{"formula": "RbPbLu4Te4", "sg": "R-3m", "xc": "r2SCAN", "crystal density [g cm⁻³]": 7.90, "formation energy ΔEcp relative to the most competing phases [meV/atom]": 23, "E_coh [eV/atom]": 4.28, "density of states at the Fermi energy [per eV per atom]": 0.28}
{"formula": "RhSbS4", "sg": "I41md", "xc": "r2SCAN", "crystal density [g cm⁻³]": 4.81, "formation energy ΔEcp relative to the most competing phases [meV/atom]": 311, "E_coh [eV/atom]": 3.44, "density of states at the Fermi energy [per eV per atom]": 0.41}
{"formula": "europium(II) sulfate (EuSO4)", "sg": "I41/amd", "observed": "EuSO4 (BaSO4 type, Pnma): density 5.38 g/cm³ (X-ray diffraction)", "xc": "r2SCAN", "crystal density [g cm⁻³]": 4.92, "formation energy ΔEcp relative to the most competing phases [meV/atom]": 34, "E_coh [eV/atom]": 5.07}
{"formula": "cesium hexafluoroaluminate (Cs3AlF6)", "sg": "R-3c", "xc": "r2SCAN", "crystal density [g cm⁻³]": 4.16, "E_coh [eV/atom]": 4.48}
{"formula": "lead selenite (PbSeO3)", "sg": "P21/c", "observed": "PbSeO3 (molybdomenite, monoclinic, P21/m): density 7.07 g/cm³ (directly measured density)", "xc": "PBE", "crystal density [g cm⁻³]": 6.26, "formation energy ΔEcp relative to the most competing phases [meV/atom]": 7, "E_coh [eV/atom]": 4.02}
{"formula": "Hf2Ni7Si5", "sg": "I4/mmm", "xc": "r2SCAN", "crystal density [g cm⁻³]": 8.63, "E_coh [eV/atom]": 5.52, "density of states at the Fermi energy [per eV per atom]": 0.57}
{"formula": "C12N8S2", "sg": "Pnnm", "xc": "r2SCAN+D4", "crystal density [g cm⁻³]": 1.70, "formation energy ΔEcp relative to the most competing phases [meV/atom]": 451}
{"formula": "Al(OH)3·H2O", "sg": "Pc", "xc": "r2SCAN+D4", "crystal density [g cm⁻³]": 2.46, "formation energy ΔEcp relative to the most competing phases [meV/atom]": 32}
{"formula": "W3Mn3B4", "sg": "Amm2", "xc": "r2SCAN", "crystal density [g cm⁻³]": 12.29, "formation energy ΔEcp relative to the most competing phases [meV/atom]": 13, "E_coh [eV/atom]": 6.24, "density of states at the Fermi energy [per eV per atom]": 0.29}
{"formula": "Mn3Fe2Se6", "sg": "C2", "xc": "r2SCAN", "crystal density [g cm⁻³]": 4.61, "E_coh [eV/atom]": 3.77}
{"formula": "CrMn3P4", "sg": "Pm", "xc": "PBE", "crystal density [g cm⁻³]": 5.84, "formation energy ΔEcp relative to the most competing phases [meV/atom]": 5, "E_coh [eV/atom]": 4.32, "density of states at the Fermi energy [per eV per atom]": 0.50}
{"formula": "NaPt2Te", "sg": "R-3m", "xc": "r2SCAN", "crystal density [g cm⁻³]": 9.64, "formation energy ΔEcp relative to the most competing phases [meV/atom]": 298, "density of states at the Fermi energy [per eV per atom]": 0.49}